Calculated properties

a single S adatom on Ta(100) / r²SCAN+rVV10 (remark: this method missed its lab check on barriers) / ΔE_hop, easy direction 1.472 eV
CH3O adsorbed on Mo(110) precovered with 12.5 CO per nm², 1.12 nm² cell / optB88-vdW//rev-vdW-DF2 (remark: the same calculation in rev-vdW-DF2 missed its lab check on clean surfaces) / ΔE_form with CH4, H2O and H2 gases as the energy reference 0.24 eV / adsorption energy relative to that on the clean surface (positive = destabilized) 0.87 eV
a-InGaZnO4 cooled at a rate of 3 × 10¹² K/s, O atom (bonded to 2 In, 1 Ga and 1 Zn; 3.48 Å from the defect) at an O vacancy with one H 4.4 Å away (charge +1; as H on metal; the missing O was bonded to 2 Ga and 1 Zn; the metals nearest to the vacant site are Ga at 1.8 Å, Ga at 2.0 Å, Zn at 2.7 Å, Zn at 2.9 Å and Zn at 3.2 Å) / DFT-r2SCAN (remark: such values missed their lab check; a learned potential made the glass; the sign means little, as η is near 1) / oxygen-17 quadrupolar coupling C_Q 2.14 MHz / asymmetry ηQ of the quadrupole coupling tensor 1
hexagonal gallium mononitride, Sn-Fe pair (Sn_Ga–Fe_Ga), charge 0, spin 2, about Cs symmetry, nucleus: Ga with 4 N at 1.91 to 1.98 Å, 3.27 Å from the atom with the most spin, mean of 2 alike / DFT-HSE06 / ⁶⁹Ga nuclear quadrupole coupling eQV_zz/h 18.2 MHz / asymmetry of the EFG tensor 0.59 / ∫(ρ↑ − ρ↓) dV over the atom's Voronoi cell 0.006 electrons / s contribution to the site's PAW-sphere spin magnetisation 0.002 electrons / net p-electron spin within the atom's projector augmented-wave sphere 0.002 electrons / Nd↑ − Nd↓ in the atom's PAW sphere 0.002 electrons
α-cristobalite SiO2(101) surface with 4.9 single silanol groups per nm², band of the antisymmetric N-C stretch of CH3 bonded to N (3 modes per cell) at the reacting site after the step Zn-O-H* + Hf(NMe2)4 → Zn-O-Hf(NMe2)3* + HNMe2 (earlier: ZnMe2 binds at O-H and loses Me as CH4, then H2O replaces the grafted group's Me with OH, releasing CH4), supercell cross-section 1.6 nm² / DFT-PBEsol (remark: such values missed their lab check in r2SCAN+rVV10; the product may have lower forms) / intensity-weighted mean harmonic frequency 1168 cm⁻¹
a-InZnO (In:Zn = 2:1), In atom (bonded to 6 O; 3.47 Å from the defect) at interstitial H (charge -1; as H on metal; nearest metals Zn at 1.8 Å, In at 1.9 Å, Zn at 2.3 Å, Zn at 2.9 Å and In at 3.5 Å) / HSE06 on r²SCAN geometries (remark: such values missed their lab check, which had only other elements; a learned potential made the glass; usually not the lowest form at this charge; the sign means little, as η is near 1) / C_Q(¹¹⁵In) -194 MHz
gas-phase dissociative electron attachment e⁻ + Sc(NH2)(NEtMe)2 → Sc(NH2)(NEtMe)⁻ + NEtMe / B2GP-PLYP-D3(BJ)//ωB97X-D3(BJ) (remark: not checked against measurements) / 0 K thermochemical limit for the reaction 3.21 eV
MgO(100), initially bare, with O swapped for 2 Cl at 0.7 nm⁻², recoil ejection of Mg from the surface, Mg launched straight out along the surface normal, E_recoil = 12.66 eV, 4×Mg-O + 1×Mg-Cl bonds, 2.45 Å under the highest atom, A = 1.41 nm², T = 0 K, one run / r²SCAN molecular dynamics / attractive force drawing Mg back to the surface after 5.43 fs 2.54 eV/Å / attractive force drawing Mg back to the surface after 11.16 fs 3.92 eV/Å / attractive force drawing Mg back to the surface after 16.38 fs 4.45 eV/Å / attractive force drawing Mg back to the surface after 23.49 fs 4.45 eV/Å / attractive force drawing Mg back to the surface after 32.1 fs 2.80 eV/Å / attractive force drawing Mg back to the surface after 40.68 fs 1.76 eV/Å
hafnon (hafnium(IV) silicate), vacancy-Ti pair (v_O–Ti_Hf), charge -1, spin 1/2, about Cs symmetry, nucleus: Ti with 7 O at 2.11 to 2.27 Å, part of the defect and with the most spin / PBEsol on HSE06 geometries (remark: transition-metal guests' couplings missed their lab check; much of the isotropic part may be the PAW potential's error; the orbital term is left out, and may be large) / ⁴⁷Ti isotropic hyperfine coupling constant 37.8 MHz
W monomer on Cu(111) with a quarter of the first-layer atoms replaced by Mg / r²SCAN+rVV10 (remark: functionals disagree on its spin; the added element's arrangement is assumed) / nearest-neighbor Cu distance at the saddle point of the minimum-barrier hop 2.36 Å / zTS − z_top(clean) for the lowest-barrier hop 1.41 Å / Bader charge at the transition state for the most favourable hop -0.33 e / magnitude of the adatom's Hirshfeld magnetic moment (spin only) at the easiest hop's transition state 3.90 μB
hydroxyl-terminated hexagonal La2O3(0001) with a surface OH density of 10.0 nm⁻², reaction OH* + N2H4 → NHNH2* + H2O (surface group's replacement), periodic surface cell, 1.20 nm² / r²SCAN+rVV10 (remark: the saddle may be that of another motion) / zero-point energy correction to the activation energy from the adsorbed state -0.07 eV / zero-point energy correction to the transition-state energy relative to the separated reactants 0.01 eV
formation of [Au(C3H4N2)2(H2O)2]³⁺ from [Au(C3H4N2)(H2O)3]³⁺ and C3H4N2 in water with loss of H2O, ligand, in any protonation state: pyrazole / ωB97M-V/SMD//B3LYP-D4 with 12 explicit outer waters (remark: this method missed its lab check; the method's mean absolute error on like measurements is 2.5 log units) / binding constant expressed as log10 K at 25 °C 9.1 / standard reaction free energy ΔG° at 25 °C -52.0 kJ/mol
TaAl3 [I4/mmm], D022 structure, under a constant hydrostatic pressure of 4 GPa, in tension along [001], other stresses relaxed, stress and strain counted from the hydrostatic state / DFT-r2SCAN / ρv² of the slowest elastic wave at 15% elongation 36.5 GPa
F-43m InSb containing 2.3×10²⁰ cm⁻³ of S_Sb defects (1.56% of Sb sites), ordered neutral dopants, r2SCAN+rVV10 lattice parameters of the pristine host, spin-orbit coupling neglected / TASK on r²SCAN geometries (remark: not checked against measurements) / shift of the lowest split CBM level upon doping -0.130 eV / unfolded spectral weight of the lowest component of the split conduction band minimum 90 % / dopant-induced shift of the second-lowest CBM sublevel 0.554 eV / unfolding weight of the second CBM sublevel in order of increasing energy 8 %
gaseous Mg(SiMe3)2, name: bis(trimethylsilyl)magnesium / ωB97X-D3(BJ) / Hirshfeld partial charge on magnesium 0.44 e / Hirshfeld charge on each trimethylsilyl ligand -0.22 e
Si(CH3)2(N(C(CH3)(NCH3))(CH3))* → Me-amd* + Si(CH3)2* on Co(0001), Me-amd: N,N'-dimethylacetamidinate / rev-vdW-DF2 / N-Si bond length in the transition state (breaking bond) 2.44 Å / magnitude of the imaginary vibrational wavenumber at the saddle point, slab kept rigid 133 cm⁻¹ / q_Bader(ads) at the TS -0.15 e / E_ZPE(TS) − E_ZPE(IS) -0.04 eV
pristine Al(111), surface Al atom (bonded to 2 Al, and to 2 C and 2 Co of the adsorbate; 1.8 Å above the adsorbate-free surface's top heavy atom) beside reacted dicobalt hexacarbonyl tert-butylacetylene (rearranged), coverage 0.91 × 10¹⁴ cm⁻² / r²SCAN ΔSCF on r²SCAN+rVV10 geometries (remark: its lab check passed, but had no case like this; other products may be lower) / Al 2p3/2 binding energy (referenced to the Fermi level, calibrated to one measured line) 72.95 eV / EB(Al 2p3/2) − EB(substrate Al 2p3/2) 0.30 eV / Al 2p3/2 BE shift from the substrate line (initial-state part only) 0.14 eV / final-state (screening) contribution to the Al 2p3/2 binding energy shift from the substrate line 0.16 eV
one Ne atom on free-standing graphene with a trivacancy, in its physisorption well / r²SCAN+rVV10 / vertical distance from the central plane of the sheet 2.63 Å / off-center distance from the middle of the defect, parallel to the surface 0.00 Å / QTAIM charge of Ne -0.01 e / minimum Ne(guest)–C(sheet) distance 3.09 Å / maximum atomic displacement in the sheet 0.02 Å / net spin magnetic moment μs 1 μB
V_O near the GeO2/Ge(001) interface, 2.1 Å into the amorphous GeO2 from interface 1, total charge 0, reaction: Ge-Ge + HF → Ge-F + H-Ge / r²SCAN + transition-state theory with a kT/h prefactor (remark: one path at one site in one model; the reactants have a lower arrangement; not checked against measurements) / log10 kf (kf in s⁻¹, ZPE-corrected) at 125 °C -10.6 / log10 kf (kf in s⁻¹, ZPE-corrected) at 400 °C -0.7
CH3CH2O adsorbed on Ir(111) precovered with 1.9 hfac per nm², 1.61 nm² cell, hfac: hexafluoroacetylacetonate / RPBE//rev-vdW-DF2 (remark: the same calculation in rev-vdW-DF2 missed its lab check on clean surfaces) / ΔE_form with CH4, H2O and H2 gases as the energy reference 3.00 eV
amorphous In-Zn oxide (In:Zn = 1:2), O atom (bonded to 4 Zn; 3.71 Å from the defect) at interstitial H (charge -1; as a hydroxyl; nearest metals Zn at 2.2 Å, Zn at 2.2 Å, Zn at 2.6 Å, In at 2.7 Å and In at 2.9 Å) / LAK on r²SCAN geometries (remark: such values missed their lab check; a learned potential made the glass; it may ionize in a larger cell; metals trap two of the electrons, and in HSE06 such forms are almost never as stable as charge +1) / oxygen-17 quadrupolar coupling C_Q 1.82 MHz
titanium (Ti) [P63/mmc, hexagonal], free-standing (0001) slab, 1.16 nm thick,, 5-atomic-layer-thick film / PBEsol on rescaled r²SCAN geometries (remark: this method missed its lab check on elements' work functions) / work function Φ 4.58 eV
bare W(110) surface, etch step CH3F(g) → CH3 (on 3 W) + F (on 1 W) (CH3F breaking its C-F bond), 1.13 nm^2 surface supercell / rev-vdW-DF2//r²SCAN+rVV10 (remark: not checked against measurements) / reaction energy relative to the separated reactants -2.56 eV
clean Ag(111) surface after uptake of 10.4 Br atoms/nm², 0.86 nm^2 surface supercell / r²SCAN+rVV10 (remark: a rebuilt layer, which a real surface needn't reach) / initial-state mean Bader charge of the surface silver atoms that go on to bond 2 added Br -0.02 e / ⟨q_Bader⟩ after modification, surface Ag coordinated by 2 added Br 0.24 e / mean d(Ag–Ag) of intact back bonds, pre-modification, surface Ag receiving 2 added Br 2.881 Å / post-modification average Ag–Ag back-bond distance (unbroken bonds) at surface Ag sites with 2 added Br 2.908 Å